Ni<sub>8</sub>SiGe<sub>7</sub> (space group R3, #146) | PET-OMat-S (machine-learned potential) | volume: 13.0 Å³ per atom
theta-tantalum nitride, Nb substitutional on Ta, doped with 5.56% niobium | r2SCAN | lattice constant a: 2.941 Å | lattice constant c: 2.888 Å | mean distance from the doped site to its 6 nearest neighbours: 2.240 Å | change in volume per atom: 0.015 %
Mn<sub>2</sub>ZnO<sub>6</sub> (manganese zinc oxide) (space group P-31m, #162) | r2SCAN | bulk modulus: 164 GPa
AgGaP<sub>2</sub>Se<sub>6</sub> (space group P-31c, #163), Cd substitutional on Ga, substituted fraction x = 1/4 | TASK | net spin moment of the cell: 0.959 μB | largest spin moment on one atom: 0.154 μB